Simulation summary

formula & system & functional & result \\
\hline
polar orthorhombic (Pca21) ZrO$_{2}$ with N on 1.56% of the anion sites and H on 1.56% of the anion sites & variable-cell relaxation to zero stress, Zr$_{32}$O$_{62}$NH supercell & r2SCAN+rVV10 & mean Bader charge of Zr 2.68 e; mean Bader charge of O -1.35 e; mean Bader charge of N -1.69 e; mean Bader charge of H -0.64 e \\
polar orthorhombic (Pca21) ZrO2 with Ti on 12.5% of the cation sites & (111) film at -2% biaxial strain, one quasi-random Zr28Ti4O64 cell & r2SCAN+rVV10 & mean Bader charge of Zr 2.69 e \\